{"compound": "Ga3CoMn2", "space_group": "P4/mmm", "method": "PBEsol+DMFT", "largest lasting moment of a d shell in the paramagnet [μB]": 2.776, "largest instantaneous moment of a d shell [μB]": 3.126}
{"compound": "Au5Co", "space_group": "Cmmm", "system": "on the lattice of CoPt5", "method": "PBEsol+DMFT", "largest lasting moment of a d shell in the paramagnet [μB]": 1.535, "largest instantaneous moment of a d shell [μB]": 1.789, "mass enhancement of the quasiparticles": 6.366}
{"compound": "ZnCo3Y4", "space_group": "Pmm2", "system": "+0.5% biaxial strain in the (010) plane", "method": "PBEsol+DMFT", "largest lasting moment of a d shell in the paramagnet [μB]": 0.347, "largest instantaneous moment of a d shell [μB]": 1.462, "mass enhancement of the quasiparticles": 1.350}
{"compound": "CoRh3", "space_group": "Pm-3m", "system": "-0.75% uniaxial strain along [110]", "method": "PBEsol+DMFT", "largest lasting moment of a d shell in the paramagnet [μB]": 0.786, "largest instantaneous moment of a d shell [μB]": 1.681, "mass enhancement of the quasiparticles": 1.582}
{"compound": "FeAlO4", "space_group": "P21/c", "method": "PBEsol+DMFT", "remark": "not the ground state", "largest lasting moment of a d shell in the paramagnet [μB]": 2.825, "largest instantaneous moment of a d shell [μB]": 3.092}
{"compound": "Sr2LuFeO6", "space_group": "Fm-3m", "method": "PBEsol+DMFT", "largest lasting moment of a d shell in the paramagnet [μB]": 2.901, "largest instantaneous moment of a d shell [μB]": 3.158}
{"compound": "InRh2Mn", "space_group": "P4/mmm", "system": "+1% biaxial strain in the (001) plane", "method": "PBEsol+DMFT", "largest lasting moment of a d shell in the paramagnet [μB]": 4.021, "largest instantaneous moment of a d shell [μB]": 4.120}
{"compound": "MoC", "space_group": "P6_3/mmc", "method": "PBEsol+DMFT", "largest lasting moment of a d shell in the paramagnet [μB]": 0.091, "largest instantaneous moment of a d shell [μB]": 1.721, "mass enhancement of the quasiparticles": 1.088}